DFT results

According to r2SCAN, an In atom (bonded to 5 O; to 6 O without the defect; 2.64 Å from the defect) at an O vacancy (charge +2; the missing O was bonded to 3 In; nearest metals In at 2.2 Å, In at 2.4 Å, In at 2.6 Å, In at 3.0 Å and In at 3.4 Å) in In2O3 (amorphous) (remark: not checked against measurements; a learned potential made the glass; without the cell's charged background, about 0.2 eV higher per unit of positive charge; with the core hole its sign may differ) has an initial-state ΔBE(In 1s) vs. the In mean in the defect-free film of -0.19 eV and a defect-induced initial-state shift in the In 1s binding energy of the same atom of -0.11 eV.

According to r2SCAN, an In atom (bonded to 5 O; 3.88 Å from the defect) at an O vacancy (charge +2; the missing O was bonded to 1 In and 2 Ga; nearest metals Ga at 1.9 Å, In at 2.2 Å, Ga at 2.3 Å, Ga at 3.2 Å and Ga at 3.3 Å) in amorphous InGaO_x (In/Ga = 1/5) (remark: not checked against measurements; a learned potential made the glass; without the cell's charged background, about 0.2 eV higher per unit of positive charge; with the core hole its sign may differ) has an initial-state ΔBE(In 1s) vs. the In mean in the defect-free film of 0.64 eV and a defect-induced initial-state shift in the In 1s binding energy of the same atom of 0.08 eV.

According to r2SCAN, an In atom (bonded to 6 O; 3.09 Å from the defect) at interstitial H (charge +1; as a hydroxyl; nearest metals In at 2.6 Å, In at 2.6 Å, In at 2.6 Å, In at 2.8 Å and Zn at 2.8 Å) in amorphous In-Zn oxide (In:Zn = 5:1) (remark: not checked against measurements; a learned potential made the glass; includes a lasting rearrangement of the glass; without the cell's charged background, about 0.2 eV higher per unit of positive charge; with the core hole its sign may differ) has an initial-state ΔBE(In 1s) vs. the In mean in the defect-free film of -0.25 eV and a defect-induced initial-state shift in the In 1s binding energy of the same atom of -0.06 eV.

According to r2SCAN, an In atom (bonded to 5 O; to 6 O without the defect; 2.50 Å from the defect) at an O vacancy (charge 0; the missing O was bonded to 2 In and 2 Ga; nearest metals Ga at 1.7 Å, In at 2.3 Å, Ga at 2.4 Å, In at 2.5 Å and Ga at 3.5 Å) in amorphous InGaO_x (In/Ga = 3/1) (remark: not checked against measurements; a learned potential made the glass; the structure isn't a minimum in HSE06; it may ionize in a larger cell; with the core hole its sign may differ) has an initial-state ΔBE(In 1s) vs. the In mean in the defect-free film of 0.08 eV and a defect-induced initial-state shift in the In 1s binding energy of the same atom of 0.17 eV.

At the r2SCAN level, an In atom (bonded to 5 O; to 6 O without the defect; 2.41 Å from the defect) at an O vacancy holding two H (charge +2; as one H on metal and a hydroxyl; the missing O was bonded to 3 In and 1 Zn; nearest metals In at 2.0 Å, Zn at 2.3 Å, In at 2.4 Å, In at 2.8 Å and Zn at 2.8 Å) in amorphous In-Ga-Zn oxide (In:Ga:Zn = 2:1:3) (remark: not checked against measurements; a learned potential made the glass; without the cell's charged background, about 0.2 eV higher per unit of positive charge; with the core hole its sign may differ) shows an initial-state ΔBE(In 1s) vs. the In mean in the defect-free film of 0.84 eV and a defect-induced initial-state shift in the In 1s binding energy of the same atom of 0.55 eV.

At the r2SCAN level, an In atom (bonded to 5 O; 3.95 Å from the defect) at interstitial H (charge -1; as H on metal; nearest metals Zn at 1.7 Å, In at 2.1 Å, In at 3.0 Å, Zn at 3.3 Å and In at 3.9 Å) in amorphous InZnO_x (In/Zn = 2/1) (remark: not checked against measurements; a learned potential made the glass; usually not the lowest form at this charge; without the cell's charged background, about 0.2 eV higher per unit of positive charge; with the core hole its sign may differ) shows an initial-state ΔBE(In 1s) vs. the In mean in the defect-free film of 0.24 eV and a defect-induced initial-state shift in the In 1s binding energy of the same atom of -0.07 eV.

According to r2SCAN, an In atom (bonded to 6 O; 2.68 Å from the defect) at interstitial H (charge -1; as H on metal; nearest metals In at 1.8 Å, In at 2.3 Å, In at 2.7 Å, In at 3.0 Å and Ga at 3.2 Å) in amorphous In-Ga-Zn oxide (In:Ga:Zn = 3:1:1) (remark: not checked against measurements; a learned potential made the glass; usually not the lowest form at this charge; without the cell's charged background, about 0.2 eV higher per unit of positive charge; with the core hole its sign may differ) has an initial-state ΔBE(In 1s) vs. the In mean in the defect-free film of -0.32 eV and a defect-induced initial-state shift in the In 1s binding energy of the same atom of 0.11 eV.

At the r2SCAN level, an In atom (bonded to 4 O and 1 H; to 5 O without the defect; 2.17 Å from the defect) at an O vacancy holding two H (charge +2; as one H on metal and a hydroxyl; the missing O was bonded to 1 In, 1 Ga and 1 Zn; nearest metals Ga at 1.7 Å, In at 2.3 Å, Zn at 2.4 Å, In at 3.3 Å and Zn at 3.4 Å) in amorphous mixed oxide of indium, gallium and zinc in the atomic proportions 2:1:2 (remark: not checked against measurements; a learned potential made the glass; without the cell's charged background, about 0.2 eV higher per unit of positive charge; with the core hole its sign may differ) shows an initial-state ΔBE(In 1s) vs. the In mean in the defect-free film of 0.61 eV and a defect-induced initial-state shift in the In 1s binding energy of the same atom of 0.82 eV.

At the r2SCAN level, an In atom (bonded to 6 O; 3.50 Å from the defect) at an O vacancy with one H 2.6 Å away (charge -1; as H on metal; the missing O was bonded to 2 In and 2 Zn; the metals nearest to the vacant site are Zn at 1.6 Å, In at 1.9 Å, In at 2.1 Å, Zn at 2.5 Å and Zn at 3.5 Å) in amorphous mixed oxide of indium, gallium and zinc in the atomic proportions 2:1:1 (remark: not checked against measurements; a learned potential made the glass; metals trap two of the electrons, and in HSE06 such forms are almost never as stable as charge +1; without the cell's charged background, about 0.2 eV higher per unit of positive charge; with the core hole its sign may differ) shows an initial-state ΔBE(In 1s) vs. the In mean in the defect-free film of -0.46 eV and a defect-induced initial-state shift in the In 1s binding energy of the same atom of -0.05 eV.

According to r2SCAN, an In atom (bonded to 5 O; to 6 O without the defect; 2.49 Å from the defect) at an O vacancy (charge +2; the missing O was bonded to 2 In and 1 Ga; nearest metals Ga at 2.0 Å, In at 2.1 Å, In at 2.5 Å, In at 3.0 Å and In at 3.2 Å) in amorphous In-Ga oxide (In:Ga = 1:2) (remark: not checked against measurements; a learned potential made the glass; without the cell's charged background, about 0.2 eV higher per unit of positive charge; with the core hole its sign may differ) has an initial-state ΔBE(In 1s) vs. the In mean in the defect-free film of 0.12 eV and a defect-induced initial-state shift in the In 1s binding energy of the same atom of 0.30 eV.

At the r2SCAN level, an In atom (with a share of the trapped electrons; neighbours O at 2.13, 2.16 and 2.18 Å; nearest metal Zn at 2.53 Å; 2.2 Å from the defect) at an O vacancy holding one H (charge -1; as H on metal; the missing O was bonded to 2 In and 2 Zn; nearest metals Zn at 2.1 Å, In at 2.2 Å, In at 2.3 Å, Zn at 2.8 Å and Zn at 3.0 Å) in amorphous InZnO_x (In/Zn = 1/3) (remark: not checked against measurements; a learned potential made the glass; it may ionize in a larger cell; metals trap two of the electrons, and in HSE06 such forms are almost never as stable as charge +1; without the cell's charged background, about 0.2 eV higher per unit of positive charge; with the core hole its sign may differ) shows an initial-state ΔBE(In 1s) vs. the In mean in the defect-free film of 0.03 eV and a defect-induced initial-state shift in the In 1s binding energy of the same atom of -0.07 eV.

At the r2SCAN level, an In atom (neighbours O at 2.08, 2.14, 2.17, 2.17, 2.24 and 2.29 Å; nearest metal Ga at 3.23 Å; 2.13 Å from the defect) at an O vacancy (charge +2; the missing O was bonded to 3 In; nearest metals In at 1.8 Å, In at 2.1 Å, In at 2.5 Å, In at 3.3 Å and Ga at 3.3 Å) in amorphous InGaO_x (In/Ga = 2/1) (remark: not checked against measurements; a learned potential made the glass; includes a lasting rearrangement of the glass; without the cell's charged background, about 0.2 eV higher per unit of positive charge; with the core hole its sign may differ) shows an initial-state ΔBE(In 1s) vs. the In mean in the defect-free film of -0.48 eV and a defect-induced initial-state shift in the In 1s binding energy of the same atom of -0.74 eV.

According to r2SCAN, an In atom (bonded to 6 O; to 5 O without the defect; 2.55 Å from the defect) at interstitial H (charge -1; as a hydroxyl; nearest metals Ga at 2.4 Å, In at 2.5 Å, In at 2.6 Å, Ga at 2.6 Å and Ga at 2.8 Å) in amorphous In-Ga oxide (In:Ga = 1:1) (remark: not checked against measurements; a learned potential made the glass; it may ionize in a larger cell; metals trap two of the electrons, and in HSE06 such forms are almost never as stable as charge +1; includes a lasting rearrangement of the glass; without the cell's charged background, about 0.2 eV higher per unit of positive charge; with the core hole its sign may differ) has an initial-state ΔBE(In 1s) vs. the In mean in the defect-free film of -0.66 eV and a defect-induced initial-state shift in the In 1s binding energy of the same atom of -0.44 eV.

According to r2SCAN, an In atom (bonded to 6 O; 2.67 Å from the defect) at interstitial H (charge +1; as a hydroxyl; nearest metals In at 2.6 Å, Ga at 2.7 Å, In at 2.7 Å, In at 3.3 Å and In at 3.4 Å) in amorphous mixed oxide of indium, gallium and zinc in the atomic proportions 10:1:1 (remark: not checked against measurements; a learned potential made the glass; includes a lasting rearrangement of the glass; without the cell's charged background, about 0.2 eV higher per unit of positive charge; with the core hole its sign may differ) has an initial-state ΔBE(In 1s) vs. the In mean in the defect-free film of 0.05 eV and a defect-induced initial-state shift in the In 1s binding energy of the same atom of -0.06 eV.

According to r2SCAN, an In atom (with a share of the trapped electrons; neighbours O at 2.09, 2.15, 2.29 and 2.33 Å; nearest metal In at 2.67 Å; 3.69 Å from the defect) at interstitial H (charge -1; as a hydroxyl; nearest metals Ga at 2.4 Å, Zn at 2.4 Å, In at 2.5 Å, In at 2.8 Å and Ga at 3.3 Å) in amorphous InGaZnO4 (cooled at 3 K/ps) (remark: not checked against measurements; a learned potential made the glass; it may ionize in a larger cell; metals trap two of the electrons, and in HSE06 such forms are almost never as stable as charge +1; includes a lasting rearrangement of the glass; without the cell's charged background, about 0.2 eV higher per unit of positive charge; with the core hole its sign may differ) has an initial-state ΔBE(In 1s) vs. the In mean in the defect-free film of 0.24 eV and a defect-induced initial-state shift in the In 1s binding energy of the same atom of -0.19 eV.

At the r2SCAN level, an In atom (bonded to 4 O; to 5 O without the defect; 2.39 Å from the defect) at an O vacancy with one H 2.9 Å away (charge -1; as H on metal; the missing O was bonded to 2 In and 2 Ga; the metals nearest to the vacant site are Zn at 0.9 Å, In at 2.2 Å, In at 2.4 Å, Ga at 2.6 Å and Zn at 3.4 Å) in amorphous mixed oxide of indium, gallium and zinc in the atomic proportions 2:3:1 (remark: not checked against measurements; a learned potential made the glass; metals trap two of the electrons, and in HSE06 such forms are almost never as stable as charge +1; without the cell's charged background, about 0.2 eV higher per unit of positive charge; with the core hole its sign may differ) shows an initial-state ΔBE(In 1s) vs. the In mean in the defect-free film of 0.24 eV and a defect-induced initial-state shift in the In 1s binding energy of the same atom of 0.41 eV.